{"compound": "rutile-type BeF2", "space_group": "P42/mnm", "method": "PBEsol", "energy difference ΔE with respect to the P3121 phase [meV per atom]": 239.5}